{"compound": "rhombohedral CoCrH₆", "space_group": "R3̄", "method": "SOGGA11", "net moment [μB per atom]": 0.38}
{"compound": "hexagonal Ni₈PdAu₃", "space_group": "P6̄m2", "method": "LDA", "net moment [μB per atom]": 0.32}
{"compound": "rhombohedral In₂RuAlO₆", "space_group": "R3̄", "method": "WC", "net moment [μB per atom]": 0.10}
{"compound": "tetragonal Hf₅Mn₄Cu", "space_group": "P4/mmm", "method": "r2SCAN", "net moment [μB per atom]": 0.22}
{"compound": "orthorhombic Eu₂SnSeTe₂", "space_group": "Imm2", "method": "PBEsol", "net moment [μB per atom]": 2.33}
{"compound": "orthorhombic ordered CrSeCl₀.₅I₀.₅", "space_group": "Pmm2", "system": "+3% biaxial strain in the (001) plane", "method": "r2SCAN+SOC", "net moment [μB per atom]": 1.00}
{"compound": "MnGeO2", "space_group": "Cmc21", "method": "rev-vdW-DF2", "net moment [μB per atom]": 0.00}
{"compound": "tetragonal RuPt₂Ni₂Co₅", "space_group": "P4mm", "method": "PBEsol", "net moment [μB per atom]": 1.10}
{"compound": "MoIn2SbO8", "space_group": "Cmmm", "method": "r2SCAN", "net moment [μB per atom]": 0.08}
{"compound": "Mg2IrO4", "space_group": "P2/m", "method": "SCAN+rVV10", "net moment [μB per atom]": 0.14}
{"compound": "W3VS7Te", "space_group": "P3m1", "system": "spins alternating (10-10) planes", "method": "r2SCAN+D3(BJ)", "net moment [μB per atom]": 0.00}
{"compound": "tetragonal MoMnAs", "space_group": "P4/nmm", "system": "-3% uniaxial strain along [100]", "method": "EV93", "net moment [μB per atom]": 0.00}
{"compound": "tetragonal Sr₃TiFe₂O₉", "space_group": "P4/mmm", "method": "PBEsol+SOC", "net moment [μB per atom]": 0.45}
{"compound": "monoclinic Ag₂NiPbO₄", "space_group": "P2/m", "system": "on the lattice of Na2NiPbO4", "method": "BEEF-vdW", "net moment [μB per atom]": 0.24}
{"compound": "rhombohedral ZnNiO₂", "space_group": "R3m", "system": "spins up-up-down-down", "method": "BEEF-vdW", "net moment [μB per atom]": 0.00}
{"compound": "orthorhombic Mo₂Co₅Rh", "space_group": "Amm2", "method": "r2SCAN", "net moment [μB per atom]": 0.41}
{"compound": "tetragonal VFe₃", "space_group": "I4/mmm", "system": "on the lattice of VPt3", "method": "PBEsol", "remark": "doubtful", "net moment [μB per atom]": 1.38}
{"compound": "orthorhombic MnFe₄Pt₃Co₄", "space_group": "Pmmm", "method": "rMS-RPBEl", "net moment [μB per atom]": 1.95}
{"compound": "tetragonal CrRhPtPd", "space_group": "P4mm", "system": "+3% biaxial strain in the (100) plane, other dimensions held", "method": "HSE06", "net moment [μB per atom]": 0.00}
{"compound": "FeCo3Zn4", "space_group": "P4/mmm", "method": "r2SCAN", "net moment [μB per atom]": 0.83}
{"compound": "tetragonal Li₂MnSnSe₄", "space_group": "I4̄", "system": "-1.5% biaxial strain in the (110) plane", "method": "HSE06", "net moment [μB per atom]": 0.00}
{"compound": "trigonal Ba₃SrRh₂O₉", "space_group": "P3̄m1", "system": "at 3 GPa", "method": "PBEsol", "net moment [μB per atom]": 0.27}
{"compound": "orthorhombic Co₂PdSiO₄", "space_group": "Fmm2", "method": "PBEsol", "net moment [μB per atom]": 0.74}
{"compound": "tetragonal FeCo₈", "space_group": "I4/mmm", "method": "PBEsol", "net moment [μB per atom]": 1.71}